Calculated properties

RPBE gives the (010) facet of orthorhombic Ge1 Ni2 Si1 (space group Pmc2$_1$) (thickness t = 5.7 Å) (remark: doubtful: it includes the strain energy of another functional's geometry) a surface energy per unit area of 1.8 J m⁻².
RPBE gives the (110) facet of cubic B1 N1 (space group F$\bar{4}$3m) (thickness t = 14.0 Å) (remark: doubtful: it includes the strain energy of another functional's geometry) a surface energy per unit area of 2.8 J m⁻².
DFT (PBEsol) gives the (100) facet of tetragonal Bi1 K1 Zn1 (space group P4/nmm) (thickness t = 4.7 Å) a surface energy per unit area of 0.3 J m⁻².
PET-OMat-S+D3(BJ) (machine-learned potential) gives the (110) facet of CsCl-type RbBr (space group Pm$\bar{3}$m) (thickness t = 17.3 Å) a surface energy per unit area of 0.3 J m⁻².
DFT (PBE) predicts that the (110) facet of cubic Li1 Zn1 (space group Pm$\bar{3}$m) (thickness t = 17.2 Å) (remark: doubtful: it includes the strain energy of another functional's geometry) has a surface energy per unit area of 0.6 J m⁻².
WC gives the (100) facet of orthorhombic O4 Si1 Ti1 (space group Cmmm) (thickness t = 12.6 Å) (remark: doubtful: it includes the strain energy of another functional's geometry) a surface energy per unit area of 0.8 J m⁻².
DFT (PBE) predicts that the (001) facet of chlorargyrite (AgCl) (thickness t = 11.2 Å) has a surface energy per unit area of 0.1 J m⁻².
DFT (PBE) predicts that the (100) facet of epsilon-Ti$_2$N (thickness t = 5.0 Å) has a surface energy per unit area of 2.6 J m⁻².
vdW-DF predicts that the (11$\bar{2}$0) facet of WC-type NbN (space group P$\bar{6}$m2) (thickness t = 5.9 Å) (remark: doubtful: it includes the strain energy of another functional's geometry) has a surface energy per unit area of 2.9 J m⁻².
PET-OMat-S (machine-learned potential) predicts that the (110) facet of tetragonal Fe1 Mn1 Ti1 V1 (space group P4mm) (thickness t = 4.1 Å) has a surface energy per unit area of 2.5 J m⁻².
AM05 gives the (010) facet of monoclinic Ba2 La1 Nb1 O6 (space group C2/m) (thickness t = 9.2 Å) (remark: doubtful: it includes the strain energy of another functional's geometry) a surface energy per unit area of 1.1 J m⁻².
DFT-LDA predicts that the (110) facet of tetragonal Fe1 Hf1 Ti2 (space group P4/mmm) (thickness t = 4.2 Å) (remark: doubtful) has a surface energy per unit area of 2.0 J m⁻².